Computed values

Task: estimate the PBEsol result for WRu4Al3 [I4/mmm] (-2.25% uniaxial strain along [100]).
Answer: lowest zone-center optical phonon frequency (negative if imaginary) 130.7 cm^-1

Q: What does LDA give for In2SSn [No. 122]?
A: The lowest zone-center optical phonon frequency (negative if imaginary) is 37.98 cm^-1.

Task: estimate the PBEsol result for BiO3Ti [No. 167].
Answer: lowest zone-center optical phonon frequency (negative if imaginary) 61.82 cm^-1

Q: What does MACE-MPA-0 (machine-learned potential) give for ordered In0.75Ga0.25P0.5Sb0.5 [No. 5] (biaxial ε∥ = +2%, (100) plane)?
A: The lowest zone-center optical phonon frequency (negative if imaginary) is 54.31 cm^-1.

Task: estimate the HSE06 result for Ag2GeS3SeZn [No. 8].
Answer: lowest zone-center optical phonon frequency (negative if imaginary) 48.36 cm^-1

Task: estimate the rev-vdW-DF2 result for alpha-oxygen [No. 12] (under an applied pressure of 1.5 GPa).
Answer: lowest zone-center optical phonon frequency (negative if imaginary) 30.62 cm^-1

Q: What does PBEsol give for Ge3SiSr [No. 107]?
A: The lowest zone-center optical phonon frequency (negative if imaginary) is 80.75 cm^-1, the ρph(300 K) in the ab plane is 19.59 μΩ cm, the c-axis electron-phonon resistivity at 300 K is 153.0 μΩ cm, the e-ph coupling constant is 1.131 and the electron mean free path at 300 K is 4.447 nm.

Q: What does SG4 give for magnesium nitride (Mg3N2) [No. 194] (biaxial ε∥ = -1.5%, (0001) plane)?
A: The lowest zone-center optical phonon frequency (negative if imaginary) is 135.2 cm^-1.

Q: What does SevenNet-0 (machine-learned potential) give for ordered CaTe0.6S0.2Se0.2 [No. 8]?
A: The lowest zone-center optical phonon frequency (negative if imaginary) is 54.04 cm^-1.

Task: estimate the HISS result for gamma-titanium aluminide [No. 123] (uniaxial strain ε = -1% along [001]).
Answer: lowest zone-center optical phonon frequency (negative if imaginary) 292.6 cm^-1

Task: estimate the HSE06 result for CGaMn2 MAX phase [No. 194].
Answer: lowest zone-center optical phonon frequency (negative if imaginary) 83.77 cm^-1

Q: What does PET-OMat-S (machine-learned potential) give for TaTe4 [P4/mcc] (+2.25% shear strain between [110] and [001])?
A: The lowest zone-center optical phonon frequency (negative if imaginary) is 64.14 cm^-1.

Task: estimate the r²SCAN result for Al6Cu2Pt3Rh [No. 107] (biaxial ε∥ = +2%, (001) plane).
Answer: lowest zone-center optical phonon frequency (negative if imaginary) 30.70 cm^-1

Task: estimate the r²SCAN result for BaTiO3 [P21/m].
Answer: lowest zone-center optical phonon frequency (negative if imaginary) 53.96 cm^-1

Task: estimate the r²SCAN result for ordered Sc0.5In0.25Al0.25N [No. 12].
Answer: lowest zone-center optical phonon frequency (negative if imaginary) 154.1 cm^-1

Q: What does HSE06 give for AlB2GaO7Sr [No. 146] (biaxial ε∥ = +3%, (0001) plane)?
A: The lowest zone-center optical phonon frequency (negative if imaginary) is 51.86 cm^-1.

Task: estimate the SOGGA11 result for CSi2SrTa2 [No. 123].
Answer: lowest zone-center optical phonon frequency (negative if imaginary) 111.6 cm^-1

Task: estimate the PBEsol result for ZrCoAs [F-43m] (+2.4% biaxial strain in the (001) plane, other dimensions held).
Answer: lowest zone-center optical phonon frequency (negative if imaginary) 196.5 cm^-1

Task: estimate the PBEsol result for Ba2CrSbSO5 [I4mm].
Answer: lowest zone-center optical phonon frequency (negative if imaginary) -80.71 cm^-1

Q: What does PBEsol give for SnZr2 [No. 140]?
A: The lowest zone-center optical phonon frequency (negative if imaginary) is 72.63 cm^-1.

Task: estimate the PBEsol result for CsGaSe2 [C2/c] (at 2 GPa).
Answer: lowest zone-center optical phonon frequency (negative if imaginary) 34.67 cm^-1, average electronic part of the relative permittivity 5.192 and direction-averaged n(0) 2.279

Q: What does PET-OMat-S (machine-learned potential) give for Hf2BTe [R-3m]?
A: The lowest zone-center optical phonon frequency (negative if imaginary) is 105.7 cm^-1.

Task: estimate the PET-MAD-S 1.6 (machine-learned potential) result for AlGeO3 [No. 162].
Answer: lowest zone-center optical phonon frequency (negative if imaginary) 195.8 cm^-1, κl,avg (300 K) 34.67 W/m-K, κL perpendicular to c at 300 K 39.52 W/m-K, lattice thermal conductivity in the c direction at 300 K 24.96 W/m-K and Tr(κL)/3 at 300 K with zero isotopic mass variance 35.93 W/m-K

Q: What does r²SCAN give for AlBiCu [No. 186]?
A: The lowest zone-center optical phonon frequency (negative if imaginary) is 15.62 cm^-1.

Q: What does rVV10 give for silyl bromide (SiH3Br) [No. 36]?
A: The lowest zone-center optical phonon frequency (negative if imaginary) is 44.96 cm^-1.

Task: estimate the r²SCAN result for C6Si5Sn [No. 157].
Answer: lowest zone-center optical phonon frequency (negative if imaginary) 197.4 cm^-1, κl,avg (300 K) 147.2 W/m-K, κL perpendicular to c at 300 K 144.1 W/m-K, lattice thermal conductivity in the c direction at 300 K 153.2 W/m-K and Tr(κL)/3 at 300 K with zero isotopic mass variance 166.8 W/m-K

Task: estimate the PBEsol result for HfNiSc [No. 129].
Answer: lowest zone-center optical phonon frequency (negative if imaginary) 88.62 cm^-1

Task: estimate the LDA result for kesterite copper zinc tin sulfide (biaxial ε∥ = +3.6%, (001) plane).
Answer: lowest zone-center optical phonon frequency (negative if imaginary) 76.28 cm^-1

Task: estimate the r²SCAN result for NbTiSi [I4/mmm] (on the lattice of ZrTiSi).
Answer: lowest zone-center optical phonon frequency (negative if imaginary) 99.57 cm^-1

Task: estimate the BEEF-vdW result for NiAs-type CuSn.
Answer: lowest zone-center optical phonon frequency (negative if imaginary) 96.75 cm^-1

Q: What does HSE06 give for ordered CuIn0.5Ga0.5Se0.5Te1.5 [No. 1] (under an applied pressure of 6 GPa)?
A: The lowest zone-center optical phonon frequency (negative if imaginary) is 45.08 cm^-1.

Task: estimate the r²SCAN result for IrTi [No. 65] (biaxial ε∥ = -0.75%, (001) plane).
Answer: lowest zone-center optical phonon frequency (negative if imaginary) 102.5 cm^-1